Calculated properties

bare molybdenum(110), reaction Ta(NtBu)(NMe2)3 → C10H26N4Ta* + H* (by C-H scission; Ta(NtBu)(NMe2)3 = (tert-butylimido)tris(dimethylamido)tantalum) at a full inhibitor layer of aniline (bound by aniline → C6H6N* + ½ H2; 2.6 per nm²), 1.54 nm² cell by r²SCAN+rVV10 (remark: an unconfirmed saddle) → partial charge of the reacting Mo atom at the transition state from Bader analysis 0.18 e, partial charge of the reacting C atom at the transition state from Bader analysis 0.51 e, partial charge of the reacting H atom at the transition state from Bader analysis -0.34 e
bare Ru(10-10), reaction MoO2Cl2 → MoO2Cl* + Cl* at a full inhibitor layer of (dimethylamino)trimethylsilane (bound by SiMe3(NMe2) → SiC5H14N* + ½ H2; 2.2 per nm²), less one molecule per cell,, 0.92 nm² cell by r²SCAN+rVV10 (remark: r2SCAN+rVV10's magnetism here may be an artefact) → partial charge of the reacting Mo atom at the transition state from Bader analysis 1.83 e, partial charge of the reacting Cl atom at the transition state from Bader analysis -0.53 e
disordered RuO2 layer on Ru(0001), with 3.8 OH per nm² (a model of ruthenium's native oxide), carrying the product of O-H* + Mo(NMe2)4 → O-Mo(NMe2)3* + HNMe2, reaction Mo(NMe2)3* + H2 → MoH(NMe2)2* + HNMe2, 1.57 nm² cell by r²SCAN+rVV10 (remark: one patch of a glass that a learned potential made; the precursor's own reaction is doubtful) → partial charge of the reacting Mo atom at the transition state from Bader analysis 2.31 e, partial charge of the reacting N atom at the transition state from Bader analysis -1.14 e
W(110), with half a layer of O in threefold hollows (2×1), reaction MoOCl4 → MoOCl3* + Cl*, 1.13 nm² cell by r²SCAN+rVV10 (remark: a structure isn't fully relaxed) → partial charge of the reacting Mo atom at the transition state from Bader analysis 1.48 e, partial charge of the reacting Cl atom at the transition state from Bader analysis -0.52 e